* Ge5Se4Te (Immm, no. 71): PET-OMat-S (machine-learned potential) ΔEf -0.2 eV/atom
* FeAg8 intermetallic (I4/mmm, no. 139): PET-OMat-S (machine-learned potential) ΔEf 0.1 eV/atom
* copper indium antimonide CuIn6Sb2 (P-62m, no. 189): PBEsol ΔEf 0.0 eV/atom
* BaSrLaNbO6 (Cm, no. 8): HSE06 ΔEf -3.2 eV/atom
* lacunar spinel Ti4GaS8: LAK (remark: doubtful: it includes the strain energy of another functional's geometry) ΔEf -1.5 eV/atom
* magnesium yttrium telluride Mg3YTe4 (Cmmm, no. 65): HSE06 (remark: doubtful: it includes the strain energy of another functional's geometry) ΔEf -1.1 eV/atom
* Hf3Ti3Ni4Zn2 intermetallic (I4mm, no. 107), I4mm configuration, 78% heteroatomic pairs: PBEsol ΔEf -0.3 eV/atom
* palladium lead phosphide PdPb3P4 (I-42m, no. 121): optB86b-vdW (remark: doubtful: it includes the strain energy of another functional's geometry) ΔEf 0.2 eV/atom
* HfNbCPb (P-3m1, no. 164): SOGGA ΔEf -0.6 eV/atom
* CrFeCo4Al2 intermetallic (R-3m, no. 166): PBEsol ΔEf -0.3 eV/atom
* hafnium niobium carbide Hf4NbC5 (I4/m, no. 87): OFR2 (remark: doubtful: it includes the strain energy of another functional's geometry) ΔEf -1.1 eV/atom
* Hf5Fe4Au intermetallic (P4/mmm, no. 123): MACE-MPA-0 (machine-learned potential) ΔEf -0.3 eV/atom
* Pt4Au3 intermetallic (R3, no. 146): PET-OMAD-S (machine-learned potential) ΔEf 0.1 eV/atom
* CoNi3Mn2 (P3m1): MACE-MPA-0 (machine-learned potential) ΔEf 0.0 eV/atom
* Fe2TeSeS2 (Pm, no. 6): r2SCAN ΔEf -0.2 eV/atom
* cesium calcium phosphide CsCaP (P4/nmm, no. 129): PBEsol ΔEf -0.8 eV/atom